DFT results

Compound & Space group & System & Theory & Remark & Result \\
\hline
Ge & Fd-3m & ordered alloy with As on 1 of 16 Ge sites, neutral Ge15As cell of symmetry F-43m, in shear on (111) along [11-2], other stresses relaxed & r2SCAN meta-GGA & - & volumetric strain at a shear strain of 21% -1.8 %; volumetric strain at a shear strain of 24.5% -2.2 %; volumetric strain at a shear strain of 28% -2.7 %; volumetric strain at a shear strain of 31.5% -3.4 %; volumetric strain at a shear strain of 33.2% -3.8 %; volumetric strain at a shear strain of 35% -4.3 % \\
orthorhombic ZrO2 (zirconium dioxide) & Pca2_1 & polar orthorhombic, axes b < c < a, uniaxial tension along [010], other stresses relaxed & r2SCAN meta-GGA & - & dilatation at 13.8% applied strain in tension 5.7 %; dilatation at 15% applied strain in tension 6.3 %; dilatation at 16.2% applied strain in tension 7.5 %; dilatation at 17.5% applied strain in tension 9.2 % \\
cubic Pd (palladium) & Fm-3m & under (111)[-1-12] shear, all other stress components relaxed & r2SCAN meta-GGA & a lower, probably false magnetic state was set aside & volumetric strain at a shear strain of 1.4% 0.0 %; volumetric strain at a shear strain of 3.5% 0.0 %; volumetric strain at a shear strain of 7% 0.2 % \\
cubic Ni3Si (trinickel silicide) & Pm-3m & L12-ordered, fully relaxed [100] tensile test & r2SCAN meta-GGA & run without spin, though a magnetic state lies lower at the highest stress; past the first instability in r2SCAN & dilatation at 5% applied strain in tension 2.0 %; dilatation at 7.5% applied strain in tension 3.2 %; dilatation at 10% applied strain in tension 4.6 %; dilatation at 12.5% applied strain in tension 6.0 %; dilatation at 15% applied strain in tension 7.5 %; dilatation at 17.5% applied strain in tension 9.0 % \\